First-principles data

1. low-density amorphous InGaZnO4 (5.24 g/cm³), O vacancy holding two H (charge +1; as two H on metals; the missing O was bonded to 2 Ga and 2 Zn; nearest metals Ga at 1.8 Å, Zn at 2.1 Å, Ga at 2.7 Å, Zn at 3.0 Å and Zn at 3.6 Å): HSE06 (remark: not checked against measurements; a learned potential made the glass; the structure isn't a minimum in HSE06) energy relative to the average of the two neighboring charge states (positive if this form is never stable) 2.33 eV